Simulation summary

dissociation of adsorbed MoO$_{2}$Br$_{2}$ into adsorbed MoOBr$_{2}$ and O on H-precovered Mo(110) (5.3 H atoms per nm²), surface cell area 1.12 nm² | optB88-vdW//rev-vdW-DF2 (remark: the same calculation in rev-vdW-DF2 missed its lab check on clean surfaces' barriers; the barrier may be too high, as the path starts above the reactants' lowest state) | TS energy vs. gas-phase reactant -4.66 eV | ΔΔE_TS (covered − clean, each vs. gas phase) 0.36 eV